Simulation summary

| Crystal | Case | Functional | Remark | Lattice constant along the metal-oxygen chain axis [Å] | Lattice constant along the halogen-bridged axis [Å] | Thickness measured from the bottom atomic plane to the top atomic plane [Å] | Metal dimerization (long minus short metal-metal distance across the halogen bridges) [Å] | in-plane dipole moment per unit area (2D polarization) [pC/m] | Metal-ion effective charge averaged over its polar off-centering [e] |
|---|---|---|---|---|---|---|---|---|---|
| single NbOBr2 sheet adopting the NbOI2 crystal structure | relaxed from a polar start | r²SCAN | not checked against measurements | 3.885 | 7.033 | 4.20 | 1.009 | 146 | 9.6 |